Crystal; Symmetry; System; Functional; Remark; Result
Si₀.₅Ge₀.₅(100) bearing OH at every dimer Si and H at every dimer Ge, on alternate sides of the dimer row; -; reaction O-H* + InMe3 → O-InMe2* + CH4 (first ligand exchange), in-plane supercell area 1.22 nm²; ωB97M-V//r2SCAN+rVV10 with a CCSD(T) cluster correction; "not checked against measurements; one random arrangement of the alloy"; "precursor-state adsorption energy before reaction (negative = bound) -1.07 eV; energy of reaction between isolated reactants and isolated products -1.54 eV; pre-desorption reaction energy, from separated reactants to adsorbed products -1.63 eV; energy of desorption of the gaseous product 0.09 eV"
α-cristobalite SiO₂(101) at a hydroxyl coverage of 4.9 nm⁻² (one OH per silanol Si); -; reaction O-H* + SiCl4 + MeNH2 → O-SiCl3* + MeNH2·HCl (first ligand exchange), A_cell = 1.63 nm²; transition-state theory on r2SCAN+rVV10; this method missed its lab check on barriers; "lg(k/s⁻¹) for passage over the barrier from the adsorbed state at 100 °C 5.3; lg(k/s⁻¹) for passage over the barrier from the adsorbed state at 200 °C 6.5; lg(k/s⁻¹) for passage over the barrier from the adsorbed state at 300 °C 7.3; lg(k/s⁻¹) for passage over the barrier from the adsorbed state at 400 °C 7.9"
additional N atom in a-Ta₄N; -; one supercell, lowest-energy site, neighbors Ta 2.14, Ta 2.15, Ta 2.18, Ta 2.20, Ta 2.27, Ta 2.30 Å; r²SCAN; a learned potential made the glass; "lowest of the three N vibrational frequencies with host atoms fixed 394 cm-1; N vibrational frequency (host atoms fixed, middle of three modes) 513 cm-1; N vibrational frequency (frozen host, highest of three modes) 590 cm-1"
alpha-Al2O3; R-3c; H on O's site, charge -2, 1 unpaired electron, H relaxed off the site, like an interstitial beside a vacancy, no free-carrier scattering, 1e20 defects/cm³, averaged over directions; PBEsol (partly with r2SCAN force constants) + T-matrix and Boltzmann transport; "the same calculation in r2SCAN missed its lab check on dopants that give free carriers; the defect's scattering is probably a little low; leaves out scattering by the defect's spin or reorientation"; "reduction in lattice thermal conductivity at 300 K 37 %; increase in inverse thermal conductivity at 300 K 16 m K/kW"
cristobalite-like GeSe2; I-42d; Pd on Ge's site; DD-RSH-CAM; -; 300 K emission peak width (FWHM) for capture of a VBM hole by the -2 charge state 0.33 eV
diffusion of Ti within the plane of the Σ3 (111)/[1-10] symmetric tilt GB of FCC Rh; -; -; r²SCAN; this method missed its lab check; "energy of substitutional Ti relative to the lowest-energy Ti configuration there 0.00 eV; substitutional titanium–rhodium vacancy pair energy relative to the most stable titanium state there 1.49 eV"
gas-phase dissociative electron attachment e⁻ + BCl2(hfac) → BCl2⁻ + hfac; -; hfac: hexafluoroacetylacetonato; PBE0-D3(BJ)//ωB97X-D3(BJ); not checked against measurements; 0 K thermochemical threshold energy 4.23 eV
Al(CH₃CH(CH₂)CH₃)2Cp adsorbed on Al-terminated NiAl(100); -; -; optB88-vdW//rev-vdW-DF2; "the same calculation in rev-vdW-DF2 missed its lab check on binding energies; a bond is so stretched that an adsorbate may be little more than its pieces; an adsorbate's ring lies on the surface, and has nearly left its metal"; "ΔG_ads (harmonic approximation, 200 °C, 10 Pa) -1.56 eV; ΔG_ads (harmonic approximation, 300 °C, 10 Pa) -1.22 eV; ΔG_ads (harmonic approximation, 400 °C, 10 Pa) -0.89 eV"
SiCl₃CH₃(ads) → SiCl₂CH₃(ads) + Cl(ads) on Ti₅Si₃(0001) with mixed Si/Ti termination; -; -; optB88-vdW//rev-vdW-DF2; "not checked against measurements; the program warned about an electronic state"; reaction energy relative to isolated adsorbed species, without coadsorbate interactions -3.29 eV
interstitial Na near the interface of amorphous Al2O3 on amorphous InGaZnO4; -; 1.6 Å into the amorphous InGaZnO4 from interface 1, bonded to 4 O at charge +1, Fermi level at the VBM of amorphous InGaZnO4, against bcc Na; r²SCAN; "one site in one model; not checked against measurements"; E^f (q = +1) -3.49 eV
hydroxylated monoclinic HfO₂(-111) surface (2.3 terminal OH/nm², 2.3 bridging OH/nm²); -; "surface O atom (bonded to H and Hf, and to Si of the adsorbate; 0.2 Å above the adsorbate-free surface's top heavy atom) beside intact adsorbed SiCl2, at a coverage of 0.76/nm²"; r2SCAN on r2SCAN+rVV10 geometries; at best metastable, as a reacted form is lower; "ground-state Bader charge of O -1.46 e; O Bader charge (core-hole state, incl. hole charge) -0.94 e"
ZrSSe (Se-Zr-S from the bottom) on ZrSe₂ bilayer midway between AbC AbC and AbC BcA stacking; -; stacking notation starts at the bottom, capitals mark anions, common in-plane lattice imposed on the layers; LDA; "not checked against measurements; rough, as the gap is nearly or fully closed"; "stacking energy relative to AbC AbC 45.53 meV per unit cell; distance from the top atomic plane of the lower layer to the bottom atomic plane of the upper layer 3.006 Å; electrostatic potential jump from the vacuum below to the vacuum above 73.7 mV"
the aqueous cleavage of the Ge-Ge bond of Ge(OH)F2-GeH3 (a cluster model of germanium) by OH⁻; -; 3 further explicit waters, etchant at 1 mol/L, associative path; ωB97M-V/SMD//B3LYP-D4; this method missed its lab check; electronic energy change from the isolated reactants to the product complex -131.0 kJ mol⁻¹
B1 magnesia; -; sodium–vacancy complex (Na_Mg–V_Mg), charge -1, spin 1, about C2v symmetry, nucleus: Mg with 6 O at 2.02 to 2.17 Å, 2.17 Å from the atom with the most spin, mean of 2 alike; HSE06; the isotropic part lacks core polarization; "²⁵Mg isotropic hyperfine coupling constant 2.37 MHz; axial component b of the ²⁵Mg hyperfine tensor (A_∥ = A_iso + 2b) -0.49 MHz"
SiF₂NH(SiH₂NH)₃ ring (cluster model of silicon nitride) + F⁻ in water, cleavage of the Si-N bond of SiF₂-NH; -; 3 additional explicit water molecules, 1 M etchant, associative mechanism; LC-ωPBE-D3(BJ)/SMD//B3LYP-D4; "this method missed its lab check; the change with temperature is unreliable; ωB97M-V's Si-N barriers are far below those from measured etch rates"; log10 of the Eyring rate constant per bond (s⁻¹) at 80 °C and 1 M etchant 2.4
splitting of the Si–N linkage of Si(OSiH₃)₂(NH₂)-NHSiH₃ (a molecular model of silicon oxynitride) by the H₂F₃⁻ anion in aqueous media; -; 3 additional explicit water molecules, 1 M etchant, associative mechanism; B3LYP-D4/C-PCM; "this method missed its lab check; probably overstates the barrier, as another protonated group would leave first; ωB97M-V's Si-N barriers are far below those from measured etch rates"; Gibbs energy change at 25 °C on going from the structure at the foot of the ωB97M-V barrier to the one at its top 48.5 kJ mol⁻¹